1. Sc2Ti2Sn2O (space group I4/mmm): r2SCAN net spin moment 0.00 μB per atom
2. Zr$_8$O$_2$N$_3$ (space group C2/m): r2SCAN ħω_p 2.70 eV, rms Fermi velocity ⟨v_F²⟩^(1/2) 2.96 ×10⁵ m/s, ρ$_{0λ}$ product 21.0 ×10⁻¹⁶ Ω m², ω$_p$,min 2.28 eV, Drude plasma energy (maximum over directions) 3.15 eV, product of resistivity and electron mean free path along the most favourable axis 15.9 ×10⁻¹⁶ Ω m²